DFT results

At the LDA level, the (001) face of C49 TiSi<sub>2</sub> (Cmcm, no. 63) (8.8 Å slab) shows a density of states N(E) averaged over approximately E<sub>F</sub> ± 0.2 eV of 0.344 states/eV per atom.
According to r2SCAN+rVV10, a nanosheet of Hf<sub>2</sub>ZrSe<sub>3</sub>Te<sub>3</sub> (Cm, no. 8) (2L) has a density of states N(E) averaged over approximately E<sub>F</sub> ± 0.2 eV of 0.093 states/eV per atom.
According to WC, the (111) face of AuSn<sub>2</sub> (Fm-3m, no. 225) (11.6 Å slab) has a density of states N(E) averaged over approximately E<sub>F</sub> ± 0.2 eV of 0.419 states/eV per atom.
At the PBEsol level, the (010) surface of HfZrTiN3 (Imm2) (9.0 Å film) (remark: doubtful) shows a density of states N(E) averaged over approximately E<sub>F</sub> ± 0.2 eV of 0.453 states/eV per atom.
At the PBEsol level, the (100) face of InBi (P4/nmm, no. 129) (7.5 Å slab) shows a density of states N(E) averaged over approximately E<sub>F</sub> ± 0.2 eV of 0.574 states/eV per atom.
At the r²SCAN level, the (010) face of Ru<sub>4</sub>CoNiAl<sub>6</sub> (Cmmm, no. 65) (12.4 Å slab) shows a density of states N(E) averaged over approximately E<sub>F</sub> ± 0.2 eV of 0.514 states/eV per atom, a spin polarization ratio near the Fermi energy of -14.23 % and a maximum spin magnetic moment on a single atom of 0.932 Bohr magnetons.
At the PBE level, rammelsbergite (NiAs<sub>2</sub>) (Pnnm, no. 58) shows a density of states N(E) averaged over approximately E<sub>F</sub> ± 0.2 eV of 0.404 states/eV per atom.
According to LDA (VWN), a nanosheet of TiS<sub>2</sub> (P-3m1, no. 164) (1-layer-thick film) (remark: doubtful) has a density of states N(E) averaged over approximately E<sub>F</sub> ± 0.2 eV of 0.175 states/eV per atom.
At the PBE level, rutile VO<sub>2</sub> (P4<sub>2</sub>/mnm, no. 136) shows a density of states N(E) averaged over approximately E<sub>F</sub> ± 0.2 eV of 0.509 states/eV per atom, a spin polarization ratio near the Fermi energy of 96.35 % and a maximum spin magnetic moment on a single atom of 0.833 Bohr magnetons.
According to PBEsol, the (010) surface of Ti2SiGe (P-6m2) (7.0 Å film) has a density of states N(E) averaged over approximately E<sub>F</sub> ± 0.2 eV of 1.077 states/eV per atom.
According to PBEsol, the (001) face of EuTe (Fm-3m, no. 225) (15.9 Å slab) (remark: doubtful) has a density of states N(E) averaged over approximately E<sub>F</sub> ± 0.2 eV of 0.736 states/eV per atom and a spin polarization ratio near the Fermi energy of 84.57 %.
According to r²SCAN, a (001) film of ZnPt (about 7 Å thick) (remark: doubtful) has a density of states N(E) averaged over approximately E<sub>F</sub> ± 0.2 eV of 0.343 states/eV per atom.
According to r2SCAN+SOC, the (010) surface of WZrSi2 (Pmc21) (5.0 Å film) has a density of states N(E) averaged over approximately E<sub>F</sub> ± 0.2 eV of 0.412 states/eV per atom.
According to PBE, the (0001) face of hcp Ni (8.2 Å slab) has a density of states N(E) averaged over approximately E<sub>F</sub> ± 0.2 eV of 2.051 states/eV per atom, a spin polarization ratio near the Fermi energy of -83.06 % and a maximum spin magnetic moment on a single atom of 0.709 Bohr magnetons.
According to PBE, the (100) face of TaMoN (P4/nmm, no. 129) (6.2 Å slab) has a density of states N(E) averaged over approximately E<sub>F</sub> ± 0.2 eV of 0.700 states/eV per atom.
According to LDA, a sheet of HfSeTe (P3m1) (3 layers) has a density of states N(E) averaged over approximately E<sub>F</sub> ± 0.2 eV of 0.212 states/eV per atom.
According to LDA, CoNiTe4 (P-3m1) has a density of states N(E) averaged over approximately E<sub>F</sub> ± 0.2 eV of 0.492 states/eV per atom.
At the r2SCAN+rVV10 level, the (001) face of body-centered cubic Mo (9.4 Å slab) shows a density of states N(E) averaged over approximately E<sub>F</sub> ± 0.2 eV of 0.975 states/eV per atom.
At the r²SCAN level, the (0001) face of Ag (R-3m, no. 166) (7.1 Å slab) shows a density of states N(E) averaged over approximately E<sub>F</sub> ± 0.2 eV of 0.284 states/eV per atom.
At the PBE level, the (100) surface of Ru5Ni (Pmn21) (8.1 Å film) shows a density of states N(E) averaged over approximately E<sub>F</sub> ± 0.2 eV of 1.544 states/eV per atom.
At the BLYP level, rock-salt TiN (Fm-3m) shows a density of states N(E) averaged over approximately E<sub>F</sub> ± 0.2 eV of 0.439 states/eV per atom and an average Fermi velocity of 6.780 10⁵ m/s.
At the PBE level, the (0001) face of α-Gd (5.8 Å slab) (remark: doubtful) shows a density of states N(E) averaged over approximately E<sub>F</sub> ± 0.2 eV of 2.965 states/eV per atom and a spin polarization ratio near the Fermi energy of -36.38 %.
According to r2SCAN+D3(BJ), fcc La (Fm-3m, no. 225) has a density of states N(E) averaged over approximately E<sub>F</sub> ± 0.2 eV of 1.636 states/eV per atom and an average Fermi velocity of 4.989 10⁵ m/s.
At the PBEsol level, the (10-10) face of PtAu (R-3m, no. 166) (6.5 Å slab) shows a density of states N(E) averaged over approximately E<sub>F</sub> ± 0.2 eV of 0.912 states/eV per atom.